Crystal & Space group & Case & Method & Remark & Result \\
\hline
XeF$_2$-adsorbed α-cristobalite SiO$_2$ (101) surface, 4.9 single silanol groups/nm² & - & adsorbed without dissociation, 0.61/nm² & r²SCAN+rVV10 & at best metastable, as a reacted form is lower in r2SCAN+rVV10 & deformation energy of the surface 0.11 eV; deformation energy of the adsorbate 0.00 eV; interaction energy of the deformed adsorbate and surface -0.74 eV; nonlocal dispersion term of the adsorption energy -0.20 eV; zero-point energy change on adsorption 0.02 eV; highest harmonic wavenumber of the adsorbate 514 cm-1 \\
ZrRhSn & P-62c & at the r2SCAN equilibrium geometry & r²SCAN + spin-orbit coupling & - & ballistic conductance per area (across the (0001) plane) 0.361 ×10¹⁵ S/m²; ballistic conductance per area (across the (10-10) plane) 0.112 ×10¹⁵ S/m²; ballistic conductance per area (across the (11-20) plane) 0.114 ×10¹⁵ S/m²; ballistic conductance per area (across the (10-11) plane) 0.248 ×10¹⁵ S/m² \\
gas-phase dissociative electron attachment e⁻ + dioxane → C4H7O2⁻ (SMILES [CH]1COCCO1) + H & - & parent molecule: 1,4-dioxane & PBE0-D3(BJ)//ωB97X-D3(BJ) & not checked against measurements & thermochemical threshold energy at 0 K 3.77 eV \\
gaseous HfCpF & - & name: (cyclopentadienyl)fluorohafnium & ωB97X-D3(BJ) & - & zero-point energy 2.325 eV \\
bond scission in adsorbed C$_2$H$_4$ to give 2 CH$_2$* on the Al/Ni-terminated surface of NiAl(110) & - & - & harmonic transition-state theory on RPBE//rev-vdW-DF2 & - & log10 of the backward rate constant in s⁻¹ (300 °C, per site at unit coverages) 11.0; log10 of the reaction probability per collision from the gas (300 °C) -17.2 \\
the gas-phase ion-pair formation e⁻ + GeMe → Ge⁺ + CH3⁻ + e⁻ & - & - & PBE0-D3(BJ)//ωB97X-D3(BJ) & not checked against measurements & thermochemical threshold energy at 0 K 10.49 eV \\
the reaction Sc(N(CH3)2)* → Sc* + N(CH3)2* on Al/Sc-terminated Al3Sc(111) & - & - & optB88-vdW//rev-vdW-DF2 & the same calculation in rev-vdW-DF2 missed its lab check & activation barrier from the adsorbed reactant 1.25 eV \\
low-density amorphous InGaZnO$_4$ (4.75 g/cm³) & - & O vacancy (charge +1; the missing O was bonded to 2 In and 1 Ga; nearest metals Ga at 1.9 Å, In at 2.0 Å, In at 2.5 Å, Ga at 3.3 Å and In at 3.7 Å) & hybrid DFT (HSE06) & not checked against measurements; a learned potential made the glass & energy relative to the mean of the two neighbouring charge states (positive if this form is never stable) 0.30 eV \\
gas-phase dissociative electron attachment e⁻ + GeMe3(OPh) → GeMe2(OPh)⁻ + CH3 & - & - & r²SCAN-D4//ωB97X-D3(BJ) & not checked against measurements & thermochemical threshold energy at 0 K 1.17 eV \\
α-beryllium oxide & - & oxygen divacancy, charge state +2 & DFT (r2SCAN) & such values missed their lab check, which had only other elements & initial-state Be 1s binding-energy shift from the perfect crystal (one atom 1.3 Å from the defect's centre) 1.62 eV; initial-state Be 1s binding-energy shift from the perfect crystal (mean over 2 atoms 2.1 Å from the defect's centre, the lower in value of 2 sorts there) 1.39 eV; initial-state Be 1s binding-energy shift from the perfect crystal (one atom 2.1 Å from the defect's centre, the higher in value of 2 sorts there) 1.57 eV; initial-state Be 1s binding-energy shift from the perfect crystal (one atom 2.9 Å from the defect's centre) 1.18 eV; initial-state Be 1s binding-energy shift from the perfect crystal (mean over 2 atoms 3.0 Å from the defect's centre) 1.52 eV \\
amorphous In-Ga mixed oxide with a molar In-to-Ga ratio of 3:1 & - & In atom (bonded to 5 O at 2.05 to 2.19 Å), defect-free quenched configuration #3 & DFT (r2SCAN) & such values missed their lab check, which had only other elements; a learned potential made the glass & quadrupole coupling C_Q of ¹¹⁵In 268 MHz; field-gradient asymmetry η 0.67 \\
InAs (space group F-43m) doped with 6.6×10²⁰ cm⁻³ Si occupying 3.7% of the In sublattice & - & regular array of uncharged dopant atoms, r2SCAN+rVV10-optimized cell of the undoped host, spin-orbit effects omitted & TASK on r²SCAN geometries & not checked against measurements & band velocity relative to the undoped band's (corrected for the array's band folding, at the Fermi surface) 0.93; spectral weight kept by the unfolded band (at the Fermi surface) 80 %; share of the band on Si (at the Fermi surface) 4.4 %; share of the band on the replaced atom before doping (at the Fermi surface) 2.1 % \\
am-Al$_2$O$_3$ with a surface OH concentration of 7.2 per nm² & - & surface Al atom (bonded to 4 O, and to C of the adsorbate; 1.6 Å below the adsorbate-free surface's top heavy atom) beside intact adsorbed MgCp2, areal coverage of 0.90 per square nanometer & r²SCAN+rVV10 & one small patch, and a learned potential made the glass; the surface is metastable, as it has a lower form; partly dissociated, with a bond stretched by over 18%; a bond of the surface opens & shortest bond length Al-O 1.87 Å; longest bond length Al-O 1.96 Å; bond length Al-C (to the adsorbate) 2.08 Å \\
Ta in place of one Ru atom 2.2 Å below the Ru/Si-terminated CsCl-type RuSi(110) surface & - & - & BEEF-vdW on rescaled rev-vdW-DF2 geometries & the same calculation in rev-vdW-DF2 missed its lab check on pure metals & substitution energy (Ta taken from solid Ta, Ru returned to solid Ru) 1.56 eV; segregation energy (from the like site 4.2 Å deep, negative if this site is favored) -0.40 eV \\
VO(OiPr)3 adsorbed on bare Cu(111) & - & adsorbed without dissociation, 0.67/nm² & rev-vdW-DF2 & the same calculation in r2SCAN+rVV10 missed its lab check & adsorption energy (negative if bound) -1.34 eV \\
gaseous methylgallium (GaMe) & - & Ga atom (bonded to C), one molecule in free space & RPBE ΔSCF on r²SCAN+rVV10 geometries & its lab check passed, but lacked some of these elements & core-level Ga 2p3/2 binding-energy shift (relative to Ga bonded to 3 C in gaseous GaMe3) 1.18 eV \\
polar dissociation of an isolated POBr$_3$ molecule to POBr$_2$⁺ and Br⁻ by electron impact & - & - & r²SCAN-D4//ωB97X-D3(BJ) & not checked against measurements & thermochemical threshold energy at 0 K 8.13 eV \\
HF$_2$⁻-induced Si–O scission of SiF$_3$-OSi(NH$_2$)$_3$ (SiON cluster model) in water & - & associative pathway, 3 additional explicit waters, etchant concentration 1 mol/L & ωB97M-V/SMD//B3LYP-D4 & this method missed its lab check & electronic energy of the seventh transition state relative to the separated reactants (Si-O breaks) -94.9 kJ/mol; electronic energy of the product complex relative to the separated reactants -142.2 kJ/mol \\
polar orthorhombic (Pca21) HfO$_2$ with Y on 6.25% of the cation sites and Ta on 6.25% of the cation sites & - & (001) film, +2% biaxial strain, one Hf$_{28}$Y$_2$Ta$_2$O$_{64}$ SQS & DFT (LDA) & not checked against measurements & mean static permittivity (at fixed strain) 23.9; static permittivity normal to the film (at fixed strain) 23.1; mean optical permittivity 5.18; static permittivity along the long axis a (at fixed strain) 21.0; static permittivity along b (at fixed strain) 27.6; static permittivity along the polar axis c (at fixed strain) 23.1 \\
aqueous conversion of [Cu(C2H4NO2)(H2O)4]⁺ (octahedral, doublet, ligand bound by 1 amine N and 1 carboxyl O) to [Cu(C2H4NO2)(H2O)2]⁺ (square planar, doublet, ligand bound by 1 amine N and 1 carboxyl O) & - & balanced by liquid water; ligand, in any protonation state: glycinate & r²SCAN-D4/SMD//B3LYP-D4 with no outer waters & not checked against measurements & standard Gibbs energy change at 25 °C 4.9 kJ/mol \\
β-Si$_3$N$_4$(0001) with respective NH$_2$ and NH surface densities of 6.0 and 6.0 nm⁻² & - & reaction N-SiH2I* + NH2 → N-SiHI* + NH3 (hydrogen abstraction by a radical; following N-H* + SiH2I2 → N-SiH2I* + HI; the grafted Si is bonded to one NH of the surface), computational cell spanning 1.50 nm^2 & transition-state theory on HSE06-D3(BJ)//r²SCAN+rVV10 with a CCSD(T) cluster correction & not checked against measurements & log10 of the rate of crossing the barrier in s⁻¹ (from the gas at 1 Torr, per free site, 100 °C) 2.4; log10 of the rate of crossing the barrier in s⁻¹ (from the gas at 1 Torr, per free site, 200 °C) 2.6; log10 of the rate of crossing the barrier in s⁻¹ (from the gas at 1 Torr, per free site, 300 °C) 2.8; log10 of the rate of crossing the barrier in s⁻¹ (from the gas at 1 Torr, per free site, 400 °C) 2.9; log10 of the rate constant of crossing the barrier in s⁻¹ (from the adsorbed state, 100 °C) 8.8; log10 of the rate constant of crossing the barrier in s⁻¹ (from the adsorbed state, 200 °C) 9.4 \\
SrZrO$_3$ (perovskite) & - & biaxially strained (001) film, ε = +3%, Pnma structure, pseudocubic axes a$_{pc}$ ≤ b$_{pc}$ & DFT (PBEsol) & the same calculation in PBEsol on the r2SCAN+rVV10 structure missed its lab check & optical permittivity along a 4.70; optical permittivity along b 4.70; optical permittivity along c 4.64 \\
otherwise H-covered Si(110) & - & band of the Si-H stretch of SiH bonded to three Si (2 modes per cell) at the reacting site before the step SiH2Cl2(g) → SiH2Cl* + Cl* (at two bonded surface atoms (bare Si and bare Si)), 1.3 nm² cell & r²SCAN+rVV10 & - & harmonic wavenumber (intensity-weighted mean) 2145 cm-1; anharmonic wavenumber (Morse estimate) 2064 cm-1; harmonic wavenumber with D in place of H 1542 cm-1 \\
gaseous AlH(OH) & - & name: hydrido(hydroxo)aluminium & ωB97M-V//ωB97X-D3(BJ) & - & Al 3p share of the orbital emptied by vertical ionization 36 %; Al 3s share of the orbital emptied by vertical ionization 35 %; H 1s share of the orbital emptied by vertical ionization 14 %; O 2p share of the orbital emptied by vertical ionization 9 %; share of the orbital emptied by vertical ionization that lies outside the free atoms' occupied shells 7 %; root-mean-square radius of the orbital emptied by vertical ionization 1.7 Å \\
cadmium telluride & F-43m & stretched along [110], otherwise unconstrained & DFT (r2SCAN) & - & distance between the Cd-Te neighbours that the load stretches most (at 25% tensile strain) 3.058 Å; distance between the Cd-Te neighbours that the load stretches most (at 26.2% tensile strain) 3.068 Å; distance between the Cd-Te neighbours that the load stretches most (at 27.5% tensile strain) 3.078 Å \\
substitutional S on one Al site 1.1 Å below the Al-terminated Al$_3$Ti(110) surface & - & - & BEEF-vdW on rescaled rev-vdW-DF2 geometries & the same calculation in rev-vdW-DF2 missed its lab check on pure metals & substitution energy (S taken from gaseous H2S minus H2, Al returned to solid Al) -0.17 eV; segregation energy (from the like site 4.0 Å deep, negative if this site is favored) 0.04 eV \\
ordered InAs$_{0.25}$P$_{0.75}$ & P-43m & tin substituting for phosphorus, ordered phase of the alloy & r²SCAN+rVV10 & the spin is unsure & unpaired electrons (charge +1) 2; unpaired electrons (charge 0) 1; unpaired electrons (charge -1) 0.0; local moment on the Sn atom (charge +1, in its PAW sphere) 0.42 μB; local moment on the Sn atom (charge 0, in its PAW sphere) 0.21 μB \\
formation of adsorbed H$_2$ from IrH* and H*, leaving Ir*, on Al/Ir-terminated IrAl(110) & - & - & rev-vdW-DF2 & this method puts whole depositions too far uphill & reaction energy (each species adsorbed separately) 1.10 eV \\
zinc-blende Si$_{0.5}$Ge$_{0.5}$ & - & mercury substituting for silicon, ordered-alloy cell, N↑ − N↓ equivalent to 1 μB with defect charge -1 and 0 μB with defect charge -2 & DFT (r2SCAN) & less sure for a partly filled level; this method missed its lab check & transition level above valence band (-1/-2) 0.49 eV; transition level below conduction band (-1/-2) 0.29 eV \\
aqueous Ge-O scission with H$_2$O$_2$ as the etching species (no O-O cleavage, Ge(OH)$_3$-OGe(OH)$_3$ cluster for GeO$_2$) & - & associative pathway, 3 additional explicit waters, etchant concentration 1 mol/L & PBE0-D3(BJ)/SMD//B3LYP-D4 & this method missed its lab check; the change with temperature is unreliable & log10 of the Eyring rate per bond in s⁻¹ (80 °C, 1 mol/L of etchant) 3.9 \\
c-indium oxide & - & oxygen interstitial, spin-polarized, total moment 1 μB at charge state +1 and 0 μB at charge state 0 & DD-r²SCAN & the host also self-traps holes; such values missed their lab check & vertical emission energy if radiative (hole capture at charge 0) 0.21 eV; vertical photoionization energy (hole release from charge +1) 3.04 eV \\
gas-phase reaction TaF5(NHMe2) → TaF5 + HNMe2 & - & - & a collision-limit estimate on ωB97M-V//PBE0-D3(BJ) & not checked against measurements & log10 of an upper bound on the high-pressure rate constant in s⁻¹ (200 °C) 2.2; log10 of an upper bound on the high-pressure rate constant in s⁻¹ (300 °C) 5.0; log10 of an upper bound on the high-pressure rate constant in s⁻¹ (400 °C) 7.0 \\